DFT results

With r2SCANh, we obtain for Ag15 B8 Cu1 Ga8 O32 (C2, #5) a cell volume per atom of 11.1 Å³/atom. Calculations on CoV3N4 (P63/mmc) with DFT (r2SCAN) yield a cell volume per atom of 8.5 Å³/atom. Calculations on Al4GeSb2Te (I-42m) with r2SCAN+rVV10 yield a bulk modulus K of 57 GPa. With DFT (r2SCAN), we obtain for a (10-10)-oriented surface of tantalum nitride Ta7N9 (P321, #150) an E_vac − E_F of 4.33 eV.